1. monoclinic HfO2, Co-for-Hf substitution (Co_Hf), charge 0, spin 5/2, about C1 symmetry, nucleus: O with 1 Co at 1.85 Å and 2 Hf at 2.09 to 2.16 Å, 1.85 Å from the atom with the most spin: DFT-HSE06 (remark: a lower, rearranged state exists) principal ¹⁷O hyperfine value (smallest in size) -10.6 MHz, principal ¹⁷O hyperfine value (middle in size) -20.6 MHz, principal ¹⁷O hyperfine value (largest in size) -22.4 MHz, core-polarization part of the isotropic ¹⁷O hyperfine coupling 8.66 MHz
2. amorphous InGaZnO4 with a low mass density of 5.24 g cm⁻³, O atom (bonded to 4 In; to 3 In without the defect; 3.99 Å from the defect) at interstitial H (charge -1; as a hydroxyl; nearest metals Ga at 2.5 Å, In at 2.6 Å, In at 2.8 Å, In at 2.8 Å and In at 3.1 Å): HSE06 on r2SCAN geometries (remark: such values missed their lab check; a learned potential made the glass; metals trap two of the electrons, and in HSE06 such forms are almost never as stable as charge +1) quadrupole coupling C_Q of ¹⁷O 4.04 MHz
3. amorphous SiO2 with 4.1 OH per nm², AlCl3 adsorbed on a full inhibitor layer of (dimethylamino)trimethylsilane (bound by SiMe3(NMe2) + H* → SiC3H9* + C2H7N; 2.8 per nm²), 1.45 nm² cell: transition-state theory on HSE06-D3(BJ)//r2SCAN+rVV10 (remark: not checked against measurements; one patch of a glass that a learned potential made; the slab has a lower form; with estimated vibrations) Arrhenius activation energy of molecular desorption (250 °C) 0.93 eV, log10 of the rate constant of molecular desorption in s⁻¹ (150 °C) 6.5, log10 of the rate constant of molecular desorption in s⁻¹ (250 °C) 8.6, log10 of the rate constant of molecular desorption in s⁻¹ (350 °C) 10.0
4. bare Mo(110) slab, reaction MoO2Cl2 → MoO2Cl* + Cl* at a full inhibitor layer of 2,2,6,6-tetramethyl-3,5-heptanedione (enol) (bound by Hthd → C11H19O2* + ½ H2; 1.3 per nm²), less one molecule per cell,, 1.54 nm² supercell, gas pressure 10 Pa: transition-state theory on optB88-vdW//r2SCAN+rVV10 (remark: not checked against measurements; an upper limit; with estimated vibrations) log10 of the reaction probability per collision (400 °C) 0.0
5. bare wurtzite ZnO(10-10), ligand transfer O* + SF4 → O-SF3* + F*, which hands F to a top Zn atom (originally bonded to 3 O), 1.34 nm² cell: rev-vdW-DF2//r2SCAN+rVV10 (remark: not checked against measurements) activation barrier (from the adsorbed state) 0.08 eV, transition-state energy (relative to the separated reactants) -1.19 eV, reverse barrier 0.01 eV, overall barrier (largest rise from any state to a later one) 0.08 eV
6. B_Mo in MoSi2(10-11) (hexagonal, Si termination, site depth 1.2 Å), optimized geometry has B off its nominal site: BEEF-vdW on rescaled rev-vdW-DF2 geometries (remark: the same calculation in rev-vdW-DF2 missed its lab check on pure metals; a host atom moved far off its site; metastable, as the impurity lies lower away from the site) substitution energy (B taken from gaseous BH3 minus 3/2 H2, Mo returned to solid Mo) 2.03 eV
7. SiH2Cl2(ads) → SiH2Cl(ads) + Cl(ads) on NbSi2(10-12) (Si termination, I precoverage 5.2 nm⁻²), simulation cell of 1.53 nm² in the surface plane: optB88-vdW//rev-vdW-DF2 (remark: the same calculation in rev-vdW-DF2 missed its lab check on clean surfaces' barriers; the surface itself rearranges; it binds differently on the clean surface) energy of the transition state less that on the clean surface, both relative to the gas 1.11 eV
8. the reaction AlCl2* → AlCl* + Cl* on Al-terminated θ-CuAl2(001): rev-vdW-DF2 Al-Cl distance in the transition state (breaking bond) 3.20 Å, magnitude of the transition state's imaginary frequency (rigid slab) 47 cm-1, net Bader charge on the adsorbate in the transition state -0.89 e, zero-point correction to the forward barrier -0.02 eV
9. bare Ru(0001), bis(cyclopentadienyl)ruthenium adsorbed on a full inhibitor layer of butylphosphonic acid (bound by BuPO3H2 → PC4H10O3* + ½ H2; 5.7 per nm²), 1.57 nm² cell: optB88-vdW//r2SCAN+rVV10 (remark: not checked against measurements; the reference layer relaxed to a lower form) molecular adsorption energy (negative if bound) -0.72 eV
10. C [Fd-3m], interstitial B, with the pure elements as reservoirs: DFT-HSE06 (remark: a lower state may be missing; the guest may have taken a host atom's site; not checked against measurements) formation energy with Fermi level in mid gap 10.71 eV, most stable charge with Fermi level in mid gap -1 e, formation energy with Fermi level at valence band top (charge 0) 10.81 eV, formation energy with Fermi level at valence band top (charge -1) 13.36 eV, formation energy with Fermi level at valence band top (charge -2) 18.34 eV
11. TaB2 [P6/mmm], Cu-for-Ta substitution (Cu_Ta): DFT-r2SCAN Bader charge of Cu 0.45 e, magnetic moment of Cu 0.0 μB, relaxation volume -0.4 Å³, shortest Cu-B distance 2.15 Å, shortest Cu-Ta distance 2.63 Å
12. reaction AlH(iPr-amd)* → AlH* + iPr-amd* on Al/Ni-terminated NiAl(110), iPr-amd: N,N'-diisopropylacetamidinate: harmonic transition-state theory on r2SCAN+rVV10//rev-vdW-DF2 (remark: the same calculation in rev-vdW-DF2 missed its lab check on barriers; the saddle has no imaginary mode on a rigid slab) log10 of the forward rate constant in s⁻¹ (200 °C) -10.8, log10 of the forward rate constant in s⁻¹ (300 °C) -7.0, log10 of the forward rate constant in s⁻¹ (400 °C) -4.3, log10 of the backward rate constant in s⁻¹ (300 °C, per site at unit coverages) 2.8